compound	symmetry	theory	width of the hyperbolic frequency range [eV]	mean imaginary part of the interband dielectric function from 800 to 2500 nm
tetragonal Mg₃Ga₂Sn	P4/mmm, tetragonal	DFT (r2SCAN)	0.00	25
orthorhombic Ca₂Zn₃	Cmcm, orthorhombic	DFT (r2SCAN)	0.00	31
tetragonal Rh₅ZnIn₄	P4/mmm, tetragonal	DFT (r2SCAN)	0.00	23
La5YIn6	Immm	DFT (r2SCAN)	0.00	39
CaIr2Al3	Cmcm	DFT (r2SCAN)	0.00	39
YMgPd2	P4/mmm	DFT (r2SCAN)	0.00	28
orthorhombic Y₂NiRh	Amm2, orthorhombic	DFT (r2SCAN)	0.00	26
tetragonal BaAu₂InGe	P4/nmm, tetragonal	DFT (r2SCAN)	0.00	25
tetragonal Sr₂Rh₄GeAs₃	P4̄m2, tetragonal	DFT (r2SCAN)	0.00	39
LaSc2S4	Cmcm	DFT (r2SCAN)	0.23	7.9
tetragonal Hf₂MnAu	P4/mmm, tetragonal	DFT (r2SCAN)	0.00	46
tetragonal LaCu₂Zn₉	I4₁/amd, tetragonal	DFT (r2SCAN)	0.00	50
hexagonal Mg₂Ni₃In	P6₃/mmc, hexagonal	DFT (r2SCAN)	0.00	42
orthorhombic TiNbPtAl	Pmmm, orthorhombic	DFT (r2SCAN)	0.00	44
tetragonal Li₄RhIrGa₂	P4̄m2, tetragonal	DFT (r2SCAN)	0.00	31
monoclinic La₂AuGa₂	C2/m, monoclinic	DFT (r2SCAN)	0.00	34